First-principles data

C8H8BrClO (P2_1/c, no. 14) by r²SCAN+rVV10 -> electron density of states mass 2.4 m_e, effective density of conduction states at 300 K 9.5e+19 per cm³, distance to the next conduction band 0.19 eV, hole mass 20 m_e, hole density of states mass 9.6 m_e, effective density of valence states at 300 K 7.4e+20 per cm³
F6Hg2Sn (P-1, no. 2) by r²SCAN+rVV10 -> electron density of states mass 0.66 m_e, effective density of conduction states at 300 K 1.4e+19 per cm³, distance to the next conduction band 2.90 eV, hole mass 4.1 m_e, hole density of states mass 7.5 m_e, effective density of valence states at 300 K 5.1e+20 per cm³
Bi2Cs2MnS5 (Pnma, no. 62) by r²SCAN+rVV10 -> electron density of states mass 1.6 m_e, effective density of conduction states at 300 K 5.1e+19 per cm³, distance to the next conduction band of its spin 0.00 eV, hole mass 6.9 m_e, hole density of states mass 9.1 m_e, effective density of valence states at 300 K 6.9e+20 per cm³
AlLi3N2 (Ia-3, no. 206) by r2SCAN -> electron density of states mass 0.74 m_e, effective density of conduction states at 300 K 1.6e+19 per cm³, distance to the next conduction band 0.00 eV, hole mass 1.8 m_e, hole density of states mass 10 m_e, effective density of valence states at 300 K 8.3e+20 per cm³
MoN4Sr3 (Pmn2_1, no. 31) by r2SCAN -> electron density of states mass 2.2 m_e, effective density of conduction states at 300 K 8.3e+19 per cm³, distance to the next conduction band 0.09 eV, hole mass 2.8 m_e, hole density of states mass 2.7 m_e, effective density of valence states at 300 K 1.1e+20 per cm³
CoLi7N4 (P4_2/nmc, no. 137) by r2SCAN -> electron density of states mass 8.9 m_e, effective density of conduction states at 300 K 6.7e+20 per cm³, distance to the next conduction band 0.00 eV, hole mass 1.3 m_e, hole density of states mass 1.6 m_e, effective density of valence states at 300 K 5.2e+19 per cm³
AgAuBr2Cs4 (I4/mmm, no. 139) by r²SCAN+rVV10 -> electron density of states mass 1.5 m_e, effective density of conduction states at 300 K 4.4e+19 per cm³, distance to the next conduction band 0.00 eV, hole mass 0.66 m_e, hole density of states mass 1.1 m_e, effective density of valence states at 300 K 2.9e+19 per cm³
C28H16N4O2S2 (P-1, no. 2) by r²SCAN+rVV10 -> electron density of states mass 2.3 m_e, effective density of conduction states at 300 K 8.7e+19 per cm³, distance to the next conduction band 2.42 eV, hole mass 3.7 m_e, hole density of states mass 8.7 m_e, effective density of valence states at 300 K 6.4e+20 per cm³
BO5SbZn (C2/c, no. 15) by r2SCAN -> electron density of states mass 0.40 m_e, effective density of conduction states at 300 K 6.3e+18 per cm³, distance to the next conduction band 2.44 eV, hole mass 2.3 m_e, hole density of states mass 2.4 m_e, effective density of valence states at 300 K 9.5e+19 per cm³
BrI2MnRb (I4cm, no. 108) by r²SCAN+U+rVV10 -> electron density of states mass 1.5 m_e, effective density of conduction states at 300 K 4.6e+19 per cm³, distance to the next conduction band of its spin 0.45 eV, hole mass 1.2 m_e, hole density of states mass 7.2 m_e, effective density of valence states at 300 K 4.8e+20 per cm³
CaF9Ni2Tl3 (P-3m1, no. 164) by r²SCAN+U -> electron density of states mass 1.4 m_e, effective density of conduction states at 300 K 4.2e+19 per cm³, distance to the next conduction band of its spin 0.44 eV, hole mass 3.2 m_e, hole density of states mass 7.8 m_e, effective density of valence states at 300 K 5.5e+20 per cm³
AlRhSe3 (Pnma, no. 62) by r2SCAN -> electron density of states mass 1.8 m_e, effective density of conduction states at 300 K 6e+19 per cm³, distance to the next conduction band 0.00 eV, hole mass 1.6 m_e, hole density of states mass 2.3 m_e, effective density of valence states at 300 K 8.5e+19 per cm³